First-principles data

| formula | symmetry | system | method | remark | result |
|---|---|---|---|---|---|
| Nb2Pt | I4/mcm | at 6 GPa | TASK | - | D(E) averaged from about 0.2 eV below to about 0.2 eV above E_F 0.806 states/eV per atom |
| full-Heusler HfCo2Ga | - | ε_[111] = -3%, uniaxial | HSE | - | D(E) averaged from about 0.2 eV below to about 0.2 eV above E_F 0.500 states/eV per atom; spin polarisation near the Fermi level -44.12 %; largest local magnetic moment (spin contribution) 1.710 Bohr magnetons |
| WMo2Ta | P4/mmm | - | HSE | - | D(E) averaged from about 0.2 eV below to about 0.2 eV above E_F 0.338 states/eV per atom; ⟨v_F⟩ 8.831 10⁵ m/s |
| TaPt | P4/mmm | - | BEEF-vdW | - | D(E) averaged from about 0.2 eV below to about 0.2 eV above E_F 0.611 states/eV per atom; ⟨v_F⟩ 5.917 10⁵ m/s; Hill shear modulus 111.7 GPa; Young's modulus (Voigt–Reuss–Hill average) 289.7 GPa; elastic tensor component C11 436.9 GPa; elastic tensor component C12 98.48 GPa |
| InPtAl5 | P4/mmm | - | GGA-PBEsol | - | D(E) averaged from about 0.2 eV below to about 0.2 eV above E_F 0.402 states/eV per atom |
| MoP2 | C2/m | at 9 GPa | HSE | - | D(E) averaged from about 0.2 eV below to about 0.2 eV above E_F 0.109 states/eV per atom |
| VPd2 | Immm | - | rev-vdW-DF2 | - | D(E) averaged from about 0.2 eV below to about 0.2 eV above E_F 0.852 states/eV per atom; ⟨v_F⟩ 3.957 10⁵ m/s |
| Hf2Pb2CGe3 | Pmm2 | - | GGA-PBEsol | - | D(E) averaged from about 0.2 eV below to about 0.2 eV above E_F 0.576 states/eV per atom |
| AlRhH6 | R-3m | - | PBEsol+SOC | - | D(E) averaged from about 0.2 eV below to about 0.2 eV above E_F 0.151 states/eV per atom |
| HfTaGaC | P-3m1 | - | rev-vdW-DF2 | - | D(E) averaged from about 0.2 eV below to about 0.2 eV above E_F 0.288 states/eV per atom |
| Zr2AuZn | P4/mmm | - | HISS | - | D(E) averaged from about 0.2 eV below to about 0.2 eV above E_F 0.717 states/eV per atom; ⟨v_F⟩ 4.433 10⁵ m/s |
| Sc2AuAl | P4/mmm | - | AM05 | - | D(E) averaged from about 0.2 eV below to about 0.2 eV above E_F 0.670 states/eV per atom; ⟨v_F⟩ 3.357 10⁵ m/s |
| BaSc2Y | P4/mmm | - | r²SCAN | - | D(E) averaged from about 0.2 eV below to about 0.2 eV above E_F 1.964 states/eV per atom; ⟨v_F⟩ 1.845 10⁵ m/s; polarization-averaged intraband plasma energy 2.583 eV; intraband plasma frequency ω_p (E ∥ ab) 2.976 eV; Drude plasma energy ħω_p along the c axis 1.518 eV; bulk resistivity × MFP, directional mean 16.31 10⁻¹⁶ Ω m² |
| LaIn2Al2 | I4/mmm | - | SCAN | - | D(E) averaged from about 0.2 eV below to about 0.2 eV above E_F 0.531 states/eV per atom |
| Ru2PtAl3 | Cmmm | at 1.5 GPa | GGA-PBEsol | - | D(E) averaged from about 0.2 eV below to about 0.2 eV above E_F 0.269 states/eV per atom |
| MgAu2Al | P4/mmm | - | GGA-PBEsol | - | D(E) averaged from about 0.2 eV below to about 0.2 eV above E_F 0.260 states/eV per atom; ⟨v_F⟩ 12.22 10⁵ m/s; Hill shear modulus 31.43 GPa; Young's modulus (Voigt–Reuss–Hill average) 86.45 GPa; elastic tensor component C11 180.8 GPa; elastic tensor component C12 63.42 GPa |
| Mo3PtGeSi3 | P4mm | in the unit cell of Ru3PtGeSi3 | HSE | - | D(E) averaged from about 0.2 eV below to about 0.2 eV above E_F 0.478 states/eV per atom |
| Sc2PdGa3 | P3m1 | - | HISS | - | D(E) averaged from about 0.2 eV below to about 0.2 eV above E_F 0.344 states/eV per atom |
| Ni2ZrGe2 | I4/mmm | - | HSE12s+SOC | - | D(E) averaged from about 0.2 eV below to about 0.2 eV above E_F 0.361 states/eV per atom |
| CaAlIn5 | P4/mmm | - | r²SCAN | - | D(E) averaged from about 0.2 eV below to about 0.2 eV above E_F 0.335 states/eV per atom |
| Mo4AlGeC2 | P-6m2 | - | optPBE-vdW | - | D(E) averaged from about 0.2 eV below to about 0.2 eV above E_F 0.594 states/eV per atom |
| ZrCu2Zn | Fm-3m | - | PBEsol+SOC | - | D(E) averaged from about 0.2 eV below to about 0.2 eV above E_F 0.338 states/eV per atom; ⟨v_F⟩ 5.557 10⁵ m/s |
| Mg3Ga | Pm-3m | - | r²SCAN | - | D(E) averaged from about 0.2 eV below to about 0.2 eV above E_F 0.349 states/eV per atom; ⟨v_F⟩ 10.50 10⁵ m/s |
| Nb2W | I4/mmm | - | r²SCAN | - | D(E) averaged from about 0.2 eV below to about 0.2 eV above E_F 0.955 states/eV per atom; ⟨v_F⟩ 5.376 10⁵ m/s; polarization-averaged intraband plasma energy 7.536 eV; intraband plasma frequency ω_p (E ∥ ab) 7.962 eV; Drude plasma energy ħω_p along the c axis 6.602 eV; bulk resistivity × MFP, directional mean 5.845 10⁻¹⁶ Ω m² |
| HfNiBi | F-43m | (110) biaxial strain, ε = +3% | HSE | - | D(E) averaged from about 0.2 eV below to about 0.2 eV above E_F 0.447 states/eV per atom; ⟨v_F⟩ 6.240 10⁵ m/s; strain energy per atom 17.32 meV atom⁻¹; mean biaxial stress (tension positive) 4.670 GPa |
| Tm2In | P6_3/mmc | at 4 GPa | HISS | doubtful: the cells may be in different spin or electronic states, so their differences needn't come from the stated change | D(E) averaged from about 0.2 eV below to about 0.2 eV above E_F 0.160 states/eV per atom; spin polarisation near the Fermi level -4.39 %; largest local magnetic moment (spin contribution) 2.003 Bohr magnetons |
| MgIrRhAl | F-43m | - | HSE | - | D(E) averaged from about 0.2 eV below to about 0.2 eV above E_F 0.198 states/eV per atom; ⟨v_F⟩ 12.19 10⁵ m/s; Hill shear modulus 113.2 GPa; Young's modulus (Voigt–Reuss–Hill average) 283.9 GPa; elastic tensor component C11 346.5 GPa; elastic tensor component C12 115.9 GPa |
| Y2AgCu | P4/mmm | - | DFT-LDA | - | D(E) averaged from about 0.2 eV below to about 0.2 eV above E_F 0.624 states/eV per atom; ⟨v_F⟩ 5.334 10⁵ m/s |
| InTi2Mo | P4/mmm | - | WC | - | D(E) averaged from about 0.2 eV below to about 0.2 eV above E_F 0.731 states/eV per atom; ⟨v_F⟩ 3.125 10⁵ m/s |
| Mg2ScZn | F-43m | - | DFT-LDA | - | D(E) averaged from about 0.2 eV below to about 0.2 eV above E_F 0.445 states/eV per atom; ⟨v_F⟩ 5.735 10⁵ m/s |
| BaMg4Ga2Pb | P4/mmm | - | DFT-LDA | - | D(E) averaged from about 0.2 eV below to about 0.2 eV above E_F 0.340 states/eV per atom |
| CrHfWN3 | P3m1 | on the lattice of CrTiWN3 | GGA-PBEsol | - | D(E) averaged from about 0.2 eV below to about 0.2 eV above E_F 0.411 states/eV per atom |